We ran r²SCAN+rVV10 on a single Mo adatom at a B step (with a triangular microfacet) of Os(0001) and found that its adsorption energy difference between the foot of the step and the terrace (step minus terrace, negative if the step is favored) is -0.687 eV.
When a single Zr adatom at an A step (with a square microfacet) of Pd(111) is calculated with RPBE (remark: the adatom is metastable, as it's lower once it enters or rearranges the surface; the slab's magnetism may be an artefact), the adsorption energy difference between the foot of the step and the terrace (step minus terrace, negative if the step is favored) is -1.235 eV.